First-principles data

r2SCAN+rVV10 predicts that rhombohedral KNa₂PuBr₆ in R3, rhombohedral has a computed energy gap of 1.11 eV.

hybrid DFT (HSE06) gives LiScPuCl6 in P-31c a computed direct gap Eg^dir of 0.77 eV.

DFT (r2SCAN) predicts that trigonal Hf₃CPN in P-3m1, trigonal has a ⟨q_Bader⟩(Hf) of 1.92 e, a ⟨q_Bader⟩(C) of -2.16 e, a ⟨q_Bader⟩(P) of -1.61 e and a ⟨q_Bader⟩(N) of -2.00 e.

DFT (r2SCAN) predicts that tetragonal ordered Ti₂In₀.₅Ga₂.₅ in P4/m, tetragonal has a ħω_p of 3.31 eV, a Fermi velocity vF (rms) of 3.55 ×10⁵ m/s, a figure of merit ρ0λ of 16.9 ×10⁻¹⁶ Ω m², a minimum plasma energy ħω_p of 2.77 eV, a Drude plasma energy (maximum over directions) of 3.56 eV and an electrical resistivity times electron mean free path (ρ·λ) for transport along the best axis of 15.6 ×10⁻¹⁶ Ω m².

DFT (r2SCAN) gives rhombohedral SrAu₄In₂Al in R-3m, rhombohedral a bare conduction-electron plasma energy Ep of 5.59 eV, a minimum principal-axis bare plasma energy ħω_p,min of 2.67 eV, a lowest plasmon energy ħω_pl of 10.94 eV, a quasi-static Q_LSPR (−ε1/ε2) at 633 nm of 0.48, a total solar absorptance of an opaque surface of 29 % and a visible light transmittance of a 10 nm film of 18 %.

DFT (r2SCAN) gives Mg5Ag5Ga2 in C2/m a 4d-projected electron count per Ag site in the occupied bands of 9.9, a barycentre of the filled part of the Ag 4d band referenced to the Fermi energy of -5.47 eV, a 4s-projected electron count per Ga site in the occupied bands of 1.5, a barycentre of the filled part of the Ga 4s band referenced to the Fermi energy of -6.18 eV, a 4p-projected electron count per Ga site in the occupied bands of 2.8 and a barycentre of the filled part of the Ga 4p band referenced to the Fermi energy of -3.32 eV.

DFT (r2SCAN) gives tetragonal Sc₅Co₂Cu in I4/mcm, tetragonal a 3d-projected electron count per Sc site in the occupied bands of 1.9, a barycentre of the filled part of the Sc 3d band referenced to the Fermi energy of -1.62 eV, a 3d-projected electron count per Co site in the occupied bands of 8.0, a barycentre of the filled part of the Co 3d band referenced to the Fermi energy of -1.73 eV, a 3d-projected electron count per Cu site in the occupied bands of 9.7 and a barycentre of the filled part of the Cu 3d band referenced to the Fermi energy of -3.20 eV.

r2SCAN shifted to the HSE06 gap gives huntite-type HoAl₃(BO₃)₄ a refractive index in the long-wavelength limit of 1.72, an ion-clamped dielectric constant of 2.94, a n(589 nm) of 1.73, a Δn (long-wavelength limit) of 0.060, a double refraction for 589 nm light of 0.062 and an Abbe's number of 80.

r2SCAN shifted to the HSE06 gap gives EuCuSF in P4/nmm a computed onset energy in excess of the band gap Eg of 0.35 eV, a direct-transition absorption onset at α = 10 × 10⁴ cm⁻¹ of 3.03 eV, a 589 nm absorption coefficient due to k-conserving transitions of 0.00 per μm and an ideal solar cell efficiency for a 0.5 μm thick absorber with direct absorption only of 13.2 %.

r2SCAN+rVV10 predicts that InSn2Bi in I-42d has a shear modulus of 16.2 GPa, a modulus of elasticity in tension of 42.7 GPa, a Poisson's ratio of 0.32, a calculated density of 6.32 g/cm^3, a modulus of hydrostatic compression of 39.4 GPa and an A^U of 0.56.

DFT (r2SCAN) predicts that monoclinic Sr₂ZrF₈ in C2/m, monoclinic has a density of states effective mass for electrons of 18 mₑ, a NC (300 K) of 1.9e+21 per cm³, a CB1–CB2 separation of 0.14 eV, a hole effective mass mp* of 19 mₑ, a valence band DOS mass of 22 mₑ and a NV (300 K) of 2.6e+21 per cm³.

DFT (r2SCAN) predicts that tetragonal Mg₄RhZn in I4/mcm, tetragonal has a volume of 19.1 Å^3/atom.